Task: estimate the r2SCAN result for interstitial P in rutile SnO2 [P42/mnm] (remark: the spin is unsure; a lower state may be missing).
Answer: number of unpaired electrons per defect of charge +5 0.0 and number of unpaired electrons per defect of charge +4 1

Q: What does r2SCAN give for a copper interstitial in ordered Hf₀.₅Zr₀.₅O₂ [Cmmm] (remark: the spin is unsure; a lower state may be missing)?
A: The number of unpaired electrons per defect of charge +2 is 1, the number of unpaired electrons per defect of charge +1 is 0.0 and the local magnetic moment on the Cu atom in charge state +2, within its PAW sphere is 0.60 μB.

Q: What does r2SCAN give for interstitial O in alpha-AlF3 [R-3c] (remark: the spin is unsure; a lower state may be missing; the guest may have taken a host atom's site)?
A: The number of unpaired electrons per defect of charge -2 is 0.0.

Q: What does r2SCAN give for interstitial W in zinc-blende CdS [F-43m] (remark: the spin is unsure; a lower state may be missing)?
A: The number of unpaired electrons per defect of charge +4 is 2, the number of unpaired electrons per defect of charge +2 is 2, the number of unpaired electrons per defect of charge +1 is 3, the local magnetic moment on the W atom in charge state +4, within its PAW sphere is 1.53 μB, the local magnetic moment on the W atom in charge state +2, within its PAW sphere is 1.59 μB and the local magnetic moment on the W atom in charge state +1, within its PAW sphere is 2.21 μB.

Task: estimate the r2SCAN result for chromium replacing aluminum in ordered Sc₀.₁₂₅Al₀.₈₇₅N [Cm] (ordered compound, not a random alloy, Wyckoff site 2a, 4 × N at d_avg = 1.91 Å).
Answer: number of unpaired electrons per defect of charge +3 0.0, number of unpaired electrons per defect of charge +2 1, number of unpaired electrons per defect of charge +1 2, number of unpaired electrons per defect of charge 0 3, number of unpaired electrons per defect of charge -1 4 and number of unpaired electrons per defect of charge -2 5

Q: What does r2SCAN+rVV10 give for Sr on In's site in zinc-blende InP [F-43m]?
A: The number of unpaired electrons per defect of charge +1 is 0.0, the number of unpaired electrons per defect of charge 0 is 1 and the number of unpaired electrons per defect of charge -1 is 0.0.

Q: What does r2SCAN give for silicon replacing zirconium in ZrO₂ [Pca2₁]?
A: The number of unpaired electrons per defect of charge 0 is 0.0, the number of unpaired electrons per defect of charge -1 is 1, the number of unpaired electrons per defect of charge -2 is 0.0 and the local magnetic moment on the Si atom in charge state -1, within its PAW sphere is 0.34 μB.

Q: What does r2SCAN give for chromium replacing aluminum in alpha-Al₂O₃ [R-3c]?
A: The number of unpaired electrons per defect of charge +3 is 0.0, the number of unpaired electrons per defect of charge +2 is 1, the number of unpaired electrons per defect of charge +1 is 2, the number of unpaired electrons per defect of charge 0 is 3, the number of unpaired electrons per defect of charge -1 is 4 and the number of unpaired electrons per defect of charge -2 is 5.